Simulation summary

According to r²SCAN, an O atom (bonded to 4 Zn; 3.68 Å from the defect) at an O vacancy holding two H (charge 0; as two H on metals; the missing O was bonded to 1 In and 3 Zn; nearest metals Zn at 1.8 Å, In at 1.9 Å, Zn at 2.0 Å, Zn at 3.2 Å and Zn at 3.2 Å) in InGaZnO4 in a low-density amorphous state at 4.75 g/cm³ (remark: such values missed their lab check; a learned potential made the glass; includes a lasting rearrangement of the glass) has a ¹⁷O quadrupolar coupling constant C_Q of -2.57 MHz and a quadrupolar asymmetry parameter ηQ of 0.36.
According to HSE06 on r2SCAN geometries, an O atom (bonded to 1 Ga and 2 Zn; 3.84 Å from the defect) at interstitial H (charge +1; as a hydroxyl; nearest metals Zn at 2.4 Å, Ga at 2.4 Å, Ga at 2.5 Å, Zn at 2.6 Å and Ga at 2.7 Å) in amorphous Ga-Zn oxide (Ga:Zn = 2:1) (remark: such values missed their lab check; a learned potential made the glass) has a ¹⁷O quadrupolar coupling constant C_Q of 5.13 MHz.
At the HSE06 on r2SCAN geometries level, an O atom (bonded to 3 In and 1 Zn; 3.53 Å from the defect) at interstitial H (charge -1; as a hydroxyl; nearest metals Zn at 2.3 Å, Zn at 2.4 Å, Zn at 2.7 Å, In at 2.7 Å and In at 3.0 Å) in amorphous In-Zn oxide (In:Zn = 2:1) (remark: such values missed their lab check; a learned potential made the glass; it may ionize in a larger cell; metals trap two of the electrons, and in HSE06 such forms are almost never as stable as charge +1) shows a ¹⁷O quadrupolar coupling constant C_Q of 3.00 MHz.
At the HSE06 on r2SCAN geometries level, an O atom (bonded to 1 In and 2 Ga; 3.32 Å from the defect) at an O vacancy (charge +2; the missing O was bonded to 2 In and 1 Ga; nearest metals In at 1.9 Å, In at 2.3 Å, Ga at 2.6 Å, Ga at 3.1 Å and In at 3.2 Å) in amorphous indium gallium oxide with an atomic In:Ga ratio of 1:1 (remark: such values missed their lab check; a learned potential made the glass) shows a ¹⁷O quadrupolar coupling constant C_Q of 6.12 MHz.